Computed values

Crystal & Space group & System & Theory & Remark & Result & lab value \\
\hline
MgHfRuPt & No. 216 & - & rSCAN & - & formation energy -0.81 eV atom⁻¹ & - \\
Sc3CoNiZn & No. 139 & - & N12 & - & electronic DOS in a window of about ±0.4 eV centered on the Fermi energy 0.699 states/eV per atom; formation energy referenced to the P4/mmm phases of Sc3Co2Zn and Sc3Ni2Zn 3.398 meV atom⁻¹ & - \\
LiCo2Ge & Fm-3m & - & r²SCAN & - & resistivity ρ at 300 K 4.4 uOhm cm & - \\
GaAl3N2As2 & Cm & - & r²SCAN & - & formation energy -0.62 eV atom⁻¹ & - \\
La2Zn2AsSbO2 & No. 99 & +2.4% biaxial strain in the (001) plane, other dimensions held & GGA-PBEsol & doubtful: the gap is so narrow that the bands may be crossed or inverted & computed direct band gap 0.047 eV & - \\
BaSrCa2Sb2O & I4mm & - & SevenNet-0 (machine-learned potential) & - & formation energy -1.67 eV atom⁻¹ & - \\
ScIn2AlN4 & No. 25 & - & HSE & - & lowest zone-centre optic mode frequency (negative when imaginary) -169.0 cm^-1 & - \\
Y10PN & No. 10 & - & GGA-PBEsol & - & lowest zone-centre optic mode frequency (negative when imaginary) 33.48 cm^-1 & - \\
LaIrGaN & No. 129 & on the lattice of LaPtGaN & GGA-PBEsol & - & resistivity ρ at 300 K 58.1 uOhm cm & - \\
Na4CdN2 & No. 166 & - & PET-OMAD-S (machine-learned potential) & without LO-TO splitting & top zone-centre optical mode 572 cm^-1 & - \\
SnPtTe4 & No. 10 & - & LDA & - & electronic DOS in a window of about ±0.2 eV centered on the Fermi energy 0.367 states/eV per atom & - \\
MgCuO2 & No. 67 & -1.5% uniaxial strain along [010] & PBEsol+U & - & electronic DOS in a window of about ±0.2 eV centered on the Fermi energy 0.244 states/eV per atom & - \\
TiSe2 & No. 186 & -1.6% biaxial strain in the (0001) plane & r²SCAN+D3(BJ) & without LO-TO splitting & top zone-centre optical mode 331 cm^-1 & - \\
MoIr2Zn & No. 123 & - & GGA-PBEsol & without LO-TO splitting & top zone-centre optical mode 239 cm^-1 & - \\
Ge2Nb2O7 & No. 12 & - & DD-r²SCANH+SOC & - & computed VBM–CBM gap 2.73 eV & - \\
Hf3TiCN3 & No. 221 & - & PET-OMAD-S (machine-learned potential) & - & longitudinal wave velocity of the polycrystalline aggregate 6.274 km s⁻¹; transverse sound velocity v_t of the polycrystalline aggregate 3.729 km s⁻¹; Θ_D (elastic) 550.1 K & - \\
MgSc2HfO6 & No. 146 & - & vdW-DF2 & doubtful & direction-averaged hole mass m_h (harmonic mean) 2.780 m0 & - \\
Ga7Sb5As2 & No. 160 & at 1 GPa & r²SCAN & - & a-axis length 4.227 Å; c lattice constant 72.32 Å; ρ_calc 5.551 g cm⁻³; mean distance to the closest neighbouring atom 2.558 Å; shortest As nearest-neighbour distance 2.442 Å; distance from arsenic to the furthest atom in its first coordination sphere 2.545 Å & - \\
BeTe & No. 136 & at 2 GPa & HSE & - & computed VBM–CBM gap 2.51 eV & BeTe (F-43m) at ambient pressure: band gap 2.8 eV \\
ordered Mg0.5Cd0.5Te & No. 115 & -1.2% biaxial strain in the (001) plane & SG4 & - & E(ε) − E(0) 1.179 meV atom⁻¹; half-trace of the in-plane stress tensor (compression negative) -0.444 GPa & - \\
ZnY2ScN & No. 123 & - & TM & - & electronic DOS in a window of about ±0.4 eV centered on the Fermi energy 0.622 states/eV per atom & - \\
BaScLiSSe2 & No. 63 & +2% biaxial strain in the (100) plane, other dimensions held & HSE & - & computed direct band gap 2.438 eV; E(ε) − E(0) 6.949 meV atom⁻¹; half-trace of the in-plane stress tensor (compression negative) 2.269 GPa & - \\
Rb2H2S & No. 15 & - & SevenNet-l3i5+D3(BJ) (machine-learned potential) & without LO-TO splitting & top zone-centre optical mode 4236 cm^-1 & - \\
LaYO3 & No. 11 & - & GGA-PBEsol & without LO-TO splitting & top zone-centre optical mode 596 cm^-1 & - \\
ZnPt2Si2 & No. 12 & - & HSE & - & V/N 16.0 Å^3/atom & - \\
Ti2NbAl9 & Fmmm & - & GGA-PBEsol & - & bulk modulus B 119 GPa & - \\
La2AuAg3 & No. 25 & - & GGA-PBEsol & - & V/N 23.6 Å^3/atom & - \\
Y3Au3Ag3Al2Ga & No. 44 & +3.6% uniaxial strain along [001] & HSE03 & - & computed VBM–CBM gap 0.00 eV & - \\
zircon (ZrSiO4) & - & +1.5% biaxial strain in the (110) plane & r²SCAN+D3(BJ) & - & E(ε) − E(0) 4.978 meV atom⁻¹; half-trace of the in-plane stress tensor (compression negative) 4.845 GPa & - \\
Mn3FeAg2Al6 & No. 107 & - & GGA-PBEsol & - & magnetic moment 0.54 Bohr magnetons per atom & - \\
SrLa2ZrO6 & R-3 & - & r²SCAN & - & lowest zone-centre optic mode frequency (negative when imaginary) 110.0 cm^-1; direction-averaged optical dielectric constant 4.141; mean long-wavelength refractive index 2.035; n_e − n_o -0.041 & - \\
KTlS2 & No. 187 & on the lattice of RbTlS2 & TPSSh & - & computed direct band gap 2.360 eV & - \\